formula, symmetry, method, remark, top optical phonon [cm-1]
Ru2PtAl3, "Cmmm, no. 65", MACE-MPA-0 (machine-learned potential), without LO-TO splitting, 333
La2Ge2Te7, C2/m, PET-OMat-S (machine-learned potential), without LO-TO splitting, 195